Calculated properties

| formula | symmetry | case | method | remark | result |
|---|---|---|---|---|---|
| LiReO4 | P-1 | (01-1) surface, ending in O over 2 O, from the bulk band edges | DFT (r2SCAN) | - | VBM depth below vacuum 8.2 eV |
| CaPdIn | Pnma, orthorhombic | Mn at infinite dilution | DFT (r2SCAN) | it replaces In; with a chemical potential of -0.78 eV for the replaced atom | solution energy E_sol (elemental solute reference) 0.30 eV |